DFT results

1. gaseous OsS, name: osmium monosulfide: ωB97M-V//ωB97X-D3(BJ) Os 5d character of the excess-electron orbital in the relaxed anion 100 %, RMS radius of the excess-electron orbital in the relaxed anion 1.2 Å